Within r2SCAN meta-GGA, the (111) surface of fluorite-type ScH2 [Fm-3m] is found to have a work function of 3.35 eV.
Within r2SCAN meta-GGA, the (110) facet of Fe4NdB4 [P4_2/n, no. 86] is found to have a work function of 2.55 eV.
The (010) facet of Ga2Fe5Si [C2/m, no. 12] was studied in r2SCAN meta-GGA, where its work function equals 4.43 eV.
The (10-13) facet of Ni3Sn-type Pt3U was studied in r2SCAN meta-GGA, where its work function equals 4.39 eV.
Within r2SCAN meta-GGA, the (107) surface of Cr2Rh3 [I4/mmm] is found to have a work function of 4.43 eV.
Within r2SCAN meta-GGA, the (10-14) facet of HfSc4N4 [R-3m, no. 166] is found to have a work function of 2.72 eV.
The (110) surface of Cu2HgSe2S [Cmc21] was studied in r2SCAN meta-GGA, where its work function equals 5.67 eV.
The (112) facet of PtCoTi [P4/nmm, no. 129] was studied in r2SCAN meta-GGA, where its work function equals 4.13 eV.
The (310) facet of IrZr4 [I4/m, no. 87] was studied in r2SCAN+rVV10, where its work function equals 4.16 eV.
The (112) facet of Co4Fe3Ge [P4/mmm, no. 123] was studied in r2SCAN meta-GGA, where its work function equals 4.80 eV.
Within r2SCAN meta-GGA, the (111) facet of AgZr2Mg [P4/mmm, no. 123] is found to have a work function of 4.07 eV.
Within r2SCAN meta-GGA, the (310) facet of Ga4Cr [Im-3m, no. 229] (non-spin-polarized) is found to have a work function of 3.91 eV.
Within r2SCAN+rVV10, the (100) facet of skutterudite cobalt triarsenide [Im-3, no. 204] (non-spin-polarized) is found to have a work function of 5.03 eV.
Within r2SCAN meta-GGA, the (01-15) facet of Co2Mn5 [R-3m, no. 166] is found to have a work function of 3.74 eV.
The (120) surface of MnAl3 [P-1] was studied in r2SCAN meta-GGA, where its work function equals 4.05 eV.
Within r2SCAN meta-GGA, the (310) facet of Co4SrB4 [P4_2/n, no. 86] is found to have a work function of 3.71 eV.
Within r2SCAN+rVV10, the (10-12) surface of CoAs [P63/mmc] is found to have a work function of 5.19 eV.
The (041) facet of Ni3Co2Th [Cmmm, no. 65] was studied in r2SCAN meta-GGA, where its work function equals 3.95 eV.
The (131) facet of Pt2LaSi [Cmcm, no. 63] was studied in r2SCAN meta-GGA, where its work function equals 3.71 eV.
The (112) surface of FePd6Au [P4/mmm] was studied in r2SCAN meta-GGA, where its work function equals 5.03 eV.
The (111) surface of Fe3Zn5 [Cmmm] was studied in r2SCAN meta-GGA, where its work function equals 4.42 eV.
The (211) surface of ThSi [Pnma] was studied in DFT (PBEsol), where its work function equals 3.27 eV.
The (211) facet of RuWTa2 [Fm-3m, no. 225] was studied in r2SCAN meta-GGA, where its work function equals 4.02 eV.
Within r2SCAN meta-GGA, the (015) facet of Cu2PdTi2 [Immm, no. 71] is found to have a work function of 4.31 eV.